Calculated properties

Q: What does RPBE give for diffusion of interstitial oxygen in Ni (path: the lowest for long-range travel) (remark: a rival form or path lies close; this method missed its lab check)?
A: The migration barrier at a hydrostatic volume change of -1.5% is 0.558 eV, the migration barrier at a hydrostatic volume change of +1.5% is 0.565 eV, the migration barrier at -2% biaxial strain in the (111) plane in the most favourable orientation is 0.472 eV, the migration barrier at +2% biaxial strain in the (111) plane in the most favourable orientation is 0.409 eV, the migration barrier at -1% strain under uniaxial stress along [100] in the most favourable orientation is 0.555 eV and the migration barrier at +1% strain under uniaxial stress along [100] in the most favourable orientation is 0.557 eV.